| compound | space group | method | result |
|---|---|---|---|
| AgSiTe2 | P-1 | r2SCAN+rVV10 | density ρ 5.29 g/cm^3; energy relative to the most stable decomposition products 2 meV atom⁻¹; cohesive energy per atom 3.34 eV/atom |
| Fe17O24 | Cm, No. 8 | r2SCAN+U | density ρ 4.91 g/cm^3; energy relative to the most stable decomposition products 44 meV atom⁻¹ |